zinc-blende gallium arsenide, oxygen dopant on an arsenic site complexed with a gallium-on-arsenic antisite defect (O_As–Ga_As), charge +1, C1 symmetry
functional: HSE06 at r²SCAN's lattice
remark: the ground state's spin is unsure; the cell may be too small
average O–Ga bond length (3 bonds of the defect O, 64-site supercell, single k-point): 1.985 Å